DFT results

At the r2SCAN+SOC level, an ordered In0.4Al0.6Sb(100) slab [I-4m2] (4.5 Å thick) (remark: doubtful: it includes the strain energy of another functional's geometry) shows a surface energy γ of 0.47 J m⁻².

At the r2SCAN+D3(BJ)-ATM+SOC level, a Lu2S2Te(010) slab [Immm] (10.4 Å thick) (remark: doubtful: it includes the strain energy of another functional's geometry) shows a surface energy γ of 0.56 J m⁻².

At the MACE-MPA-0 (machine-learned potential) level, a Ba2As(110) slab [Fm-3m] (10.9 Å thick) shows a surface energy γ of 0.31 J m⁻².

At the DFT (LDA) level, the (010) surface of CaMn2Bi2 [P21/m] (6.1 Å film) (remark: not the ground state; doubtful: it includes the strain energy of another functional's geometry) shows a surface energy γ of 0.92 J m⁻².

At the r2SCAN+D3(BJ)+SOC level, a BaPtGa3(100) slab [I4mm] (11.2 Å thick) (remark: doubtful: it includes the strain energy of another functional's geometry) shows a surface energy γ of 1.08 J m⁻².

According to DFT (LDA), an YCo2AlC(100) slab [Cmcm] (3.8 Å thick) (remark: doubtful: it includes the strain energy of another functional's geometry) has a surface energy γ of 2.19 J m⁻².

According to DFT (LDA), a Zn3SSeTe(100) slab [Imm2] (6.1 Å thick) (remark: doubtful: it includes the strain energy of another functional's geometry) has a surface energy γ of 0.59 J m⁻².

According to PET-MAD-S 1.6 (machine-learned potential), a Rb2CuAuCl2Br4(100) slab [I4/mmm] (11.1 Å thick) has a surface energy γ of 0.17 J m⁻².

At the DFT-HSE06 level, an AgBiSTe(100) slab [P4/nmm] (4.7 Å thick) (remark: doubtful: it includes the strain energy of another functional's geometry) shows a surface energy γ of 0.11 J m⁻².

At the N12 level, an orthorhombic CaSnO3(100) slab (5.7 Å thick) (remark: doubtful: it includes the strain energy of another functional's geometry) shows a surface energy γ of 1.09 J m⁻².

According to PET-OMat-S (machine-learned potential), the (001) surface of Ca3FeN3 [Cmcm] (12.4 Å film) has a surface energy γ of 0.69 J m⁻².

At the SOGGA level, an YbNiGa(001) slab [Pnma] (11.0 Å thick) (remark: doubtful: it includes the strain energy of another functional's geometry) shows a surface energy γ of 1.40 J m⁻².

According to DFT-r2SCAN, a Sc4Pd2Al(0001) slab [R-3m] (22.0 Å thick) has a surface energy γ of 0.97 J m⁻².

According to PET-OMat-S (machine-learned potential), a U2Co3Si(10-10) slab [P6_3/mmc] (8.7 Å thick) has a surface energy γ of 1.95 J m⁻².

At the PET-OMat-S (machine-learned potential) level, a CaYPt2(110) slab [P4/mmm] (7.3 Å thick) shows a surface energy γ of 0.88 J m⁻².

According to DFT-r2SCAN, a BeZn2SSe2(100) slab [Imm2] (3.8 Å thick) has a surface energy γ of 0.35 J m⁻².

At the DFT-PBEsol level, an In3Ga2P3Sb2(010) slab [Cm] (4.2 Å thick) shows a surface energy γ of 0.46 J m⁻².

According to DFT-HSE06, a SrHfP2(11-20) slab [R3m] (9.6 Å thick) (remark: doubtful: it includes the strain energy of another functional's geometry) has a surface energy γ of 1.02 J m⁻².

At the DFT (LDA) level, an ordered Sc0.6Ga0.4N(010) slab [Immm] (4.4 Å thick) (remark: doubtful: it includes the strain energy of another functional's geometry) shows a surface energy γ of 1.18 J m⁻².

At the DFT-r2SCAN level, the (010) surface of BaAs3 [P21/c] (11.7 Å film) shows a surface energy γ of 0.47 J m⁻².

At the DFT-PBEsol level, a LuHOSe(010) slab [P2_1/m] (7.8 Å thick) shows a surface energy γ of 0.69 J m⁻².

At the MACE-MPA-0 (machine-learned potential) level, a Ba2ZnAsSb(100) slab [P2_1/m] (14.9 Å thick) shows a surface energy γ of 0.25 J m⁻².

At the optB86b-vdW level, a V2Ru2Ga(010) slab [Cmcm] (10.6 Å thick) (remark: doubtful: it includes the strain energy of another functional's geometry) shows a surface energy γ of 3.39 J m⁻².

At the DFT-HSE06 level, a BaInTaO5(110) slab [C2/c] (11.0 Å thick) shows a surface energy γ of 0.75 J m⁻².